{"compound": "zinc-blende BP", "space_group": "F-43m", "system": "point defect Cl(i), q = +1", "method": "DFT-HSE06", "remark": "from a small supercell, whose images affect the defect strongly", "distance from Cl to B (the nearest B) [Å]": 1.73, "stretching force constant between Cl and B (the nearest B) [eV/Å²]": 19.1, "distance from Cl to P (the nearest P) [Å]": 1.93, "stretching force constant between Cl and P (the nearest P) [eV/Å²]": 23.0, "distance from Cl to B (the 2nd nearest B) [Å]": 2.33, "stretching force constant between Cl and B (the 2nd nearest B) [eV/Å²]": 4.8}